How well do first-principles methods describe β-DyH2?

Formation energy. Calculations give -0.691 eV/atom with DFT (PBE) and -0.807 eV/atom with r2SCAN meta-GGA. Measurements give -52.7 kcal/mol, or -0.762 eV/atom (formation enthalpy, from dissociation pressures).